First-principles data

compound, space group, method, remark, result
Ta4MoMn, P4/mmm, r2SCAN meta-GGA, "metallic, and in good metals electrons carry most of the heat", B/G 2.50; speed of longitudinal sound waves 4.87 km s⁻¹; shear wave velocity 2.49 km s⁻¹; average acoustic velocity 2.78 km s⁻¹; Debye temperature 327 K; glass limit of κ_lat 0.85 W m⁻¹ K⁻¹
NbRh2Pt6, C2/m, r2SCAN meta-GGA, -, worst-axis ρ0λ 12.4 ×10⁻¹⁶ Ω m²; transport spin polarization 0.0 %
Ga1 Ir1 V6, Amm2, r2SCAN meta-GGA, -, density of electronic states at εF 0.37 per eV per atom
As2 Ba1 Cu1 Mn1, I-4m2, r2SCAN meta-GGA, -, NN Cu–As separation 2.49 Å; NN Mn–As separation 2.49 Å; NN Ba–As separation 3.46 Å
F14 O10 Re4 Xe3, P-1, r²SCAN+rVV10, -, cell volume per atom 16.1 Å3/atom
Ba2 Ir3 Pt1 Sn4, P-4m2, r2SCAN meta-GGA, -, principal EFG component Vzz at the Ba site 2.59 ×10²¹ V/m²; (Vxx − Vyy)/Vzz at the Ba site 0.15; Ba quadrupolar coupling constant CQ (absolute value) 14.8 MHz; maximum barium nuclear quadrupole resonance (NQR) frequency 7.42 MHz
Mg2 Ni2 Ru1 Zn5, P4/mbm, r2SCAN meta-GGA, -, magnetic moment per atom 0.12 μ_B/atom
Ba2 Pd17, R-3m, r2SCAN meta-GGA, -, electron occupation of the 5p subshell per barium atom 6.0; EF-referenced center of mass of the occupied Ba 5p partial DOS -12.61 eV; electron occupation of the 4d subshell per palladium atom 9.4; EF-referenced center of mass of the occupied Pd 4d partial DOS -2.35 eV